Simulation summary

We ran PET-MAD-S 1.6 (machine-learned potential) on P2Pt10SnTi in I4/mmm, #139 and found that its formation energy is -0.56 eV per atom.